First-principles data

According to HSE06 on r2SCAN geometries, an O atom (bonded to 1 In, 2 Ga and 1 Zn; 2.79 Å from the defect) at interstitial H (charge +1; as a hydroxyl; nearest metals Ga at 2.5 Å, Zn at 2.7 Å, Zn at 2.7 Å, In at 2.8 Å and Zn at 2.8 Å) in amorphous InGaZnO4 (cooled at 3 K/ps) (remark: such values missed their lab check; a learned potential made the glass) has a quadrupole coupling C_Q of ¹⁷O of -1.76 MHz.